Relaxed structures from a DFT study of these cases:
- the reaction CoCl2(CO)* + CO(g) → CoCl2(CO)2* at a top Co atom (originally bonded to 5 O) on bare CoO(100)
- the reaction CoCl2(CO)2* + 2 H* (on O) → Co vacancy holding 2 H + CoCl2(CO)2(g) at a top Co atom (originally bonded to 5 O) on bare CoO(100)
- the reaction Co* + 2 HCl(g) + 2 CO(g) → Co vacancy holding 2 H + CoCl2(CO)2(g) at a top Co atom (originally bonded to 5 O) on bare CoO(100)
- the etch reaction CoO(s) + 2 HCl(g) + 2 CO(g) → CoCl2(CO)2(g) + H2O(g) of bulk CoO (Fm-3m)
- a top Co atom (originally bonded to 5 O) carrying 2 Cl and 1 CO (the surface has 2 H on its O atoms) on bare CoO(100)
- a top Co atom (originally bonded to 5 O) carrying 2 Cl and 2 CO (the surface has 2 H on its O atoms) on bare CoO(100)

They can include metastable forms and reference structures, such as a clean host or a free molecule. Learned potentials proposed many of the starting structures, and made any amorphous part.

A slab (C2Cl2Co64H2O66, net moment 2 μB), relaxed in r2SCAN+rVV10 with the first 32 atoms held:
136
Lattice="11.9444 0 0 2.9861 11.9028 0 0 0 25" pbc="T T F"
Co 1.493 1.45 6.023
Co 4.479 1.45 6.024
Co 7.465 1.45 6.023
Co 10.451 1.45 6.024
O 2.986 2.96 6
O 5.972 2.96 6
O 8.958 2.96 6
O 11.944 2.96 6
Co 1.493 4.425 6.023
Co 4.479 4.425 6.024
Co 7.465 4.425 6.024
Co 10.452 4.425 6.024
O 2.986 5.935 6
O 5.972 5.935 6
O 8.958 5.935 6
O 11.944 5.935 6
Co 4.479 7.401 6.023
Co 7.465 7.401 6.024
Co 10.451 7.401 6.024
Co 13.438 7.401 6.024
O 2.986 8.911 6
O 5.972 8.911 6
O 8.958 8.911 6
O 11.944 8.911 6
Co 4.479 10.377 6.023
Co 7.465 10.377 6.024
Co 10.451 10.377 6.023
Co 13.438 10.377 6.024
O 2.986 11.887 6
O 5.972 11.887 6
O 8.958 11.887 6
O 11.944 11.887 6
Co 2.995 0.023 8.089
Co 5.981 0.025 8.092
Co 8.964 0.019 8.09
Co 11.944 0.012 8.092
O 1.491 1.533 8.097
O 4.485 1.541 8.104
O 7.456 1.526 8.102
O 10.446 1.512 8.094
Co 2.978 3.004 8.098
Co 5.958 3 8.113
Co 8.95 2.994 8.097
Co 11.947 2.989 8.089
O 7.444 4.492 8.113
O 10.465 4.49 8.108
O 1.579 4.604 8.105
O 4.357 4.594 8.07
Co 2.977 5.976 8.057
Co 5.952 5.97 8.096
Co 8.957 5.978 8.106
Co 11.947 5.977 8.12
O 4.377 7.361 8.09
O 13.529 7.372 8.089
O 7.451 7.467 8.105
O 10.473 7.465 8.125
Co 2.987 8.937 8.098
Co 8.979 8.947 8.107
Co 11.964 8.938 8.114
Co 5.969 8.954 8.085
O 4.487 10.423 8.101
O 7.487 10.44 8.101
O 10.471 10.432 8.106
O 13.44 10.414 8.114
O 2.985 5.989 9.959
O 11.934 2.981 10.138
O 5.997 8.943 10.141
O 0.011 0.02 10.165
O 2.985 0.024 10.155
O 8.96 0.04 10.161
O 5.985 0.054 10.172
Co 1.491 1.497 10.208
Co 4.476 1.515 10.224
Co 7.449 1.524 10.213
Co 10.442 1.502 10.198
O 2.991 3.011 10.186
O 8.923 2.993 10.189
O 5.911 3.059 10.202
Co 4.38 4.527 10.245
Co 7.442 4.502 10.215
Co 10.416 4.487 10.187
O 5.908 5.951 10.184
O 8.946 5.995 10.206
Co 7.513 7.495 10.187
O 2.994 8.922 10.194
O 12.014 8.907 10.217
O 9.021 8.972 10.219
Co 4.496 10.431 10.204
Co 7.497 10.445 10.195
Co 10.484 10.448 10.198
Co 13.454 10.423 10.234
Co 1.51 4.521 10.268
O 11.967 5.987 10.255
Co 4.47 7.438 10.26
Co 13.489 7.412 10.276
Co 10.474 7.454 10.273
Co 11.855 2.957 12.242
O 10.332 4.47 12.208
Co 6.121 6.166 12.198
O 7.586 7.538 12.244
O 7.47 10.519 12.245
O 10.495 10.544 12.241
Co 11.927 0.038 12.293
Co 3.004 0.066 12.283
Co 5.971 0.068 12.296
Co 8.972 0.09 12.292
O 1.479 1.45 12.306
O 4.482 1.512 12.281
O 7.447 1.575 12.317
O 10.417 1.554 12.297
Co 2.817 2.968 12.302
Co 6 3.01 12.324
Co 8.898 3.04 12.326
O 1.329 4.312 12.261
O 7.376 4.576 12.274
O 4.73 7.589 12.308
Co 3.221 8.964 12.307
Co 6.096 9.048 12.285
Co 11.897 9.068 12.327
O 4.508 10.485 12.288
O 13.44 10.557 12.271
O 4.383 4.295 12.409
Co 11.888 5.777 12.41
O 10.524 7.456 12.359
O 13.524 7.807 12.43
Co 9.015 9.017 12.392
Co 8.971 6.03 12.453
H 4.124 5.011 13.006
H 13.564 7.242 13.217
C 9.104 5.293 14.424
O 8.845 4.204 14.744
Cl 12.165 6.159 14.725
Cl 9.13 9.058 14.743
Co 9.954 6.904 14.801
C 9.6 6.657 16.596
O 9.323 6.489 17.685
